clean Mo(110) surface, surface Mo atom (bonded to 10 Mo, and to 2 Cl and Mo of the adsorbate; 0.3 Å above the adsorbate-free surface's top heavy atom; one of 2 alike) beside reacted MoCl5 (split into ClMo (on Mo) and 4 × Cl (on Mo)), θ = 0.89 nm⁻² / r2SCAN on r2SCAN+rVV10 geometries (remark: other products may be lower) / Bader charge of Mo (ground state) 0.35 e / Bader charge of Mo (with the core hole, counting its charge) -0.08 e